Calculated properties

[r2SCAN] La3CuO6 (P2/m): directionally averaged hole effective mass (harmonic mean) = 2.630 m_e, VRH shear modulus G = 53.61 GPa, Hill-averaged Young's modulus = 141.4 GPa, Poisson's ratio (Voigt–Reuss–Hill average) = 0.318, isotropic aggregate VP = 5.585 km/s
[HSE06] NaMg5 (P6/mmm): calculated band gap Eg = 0.00 eV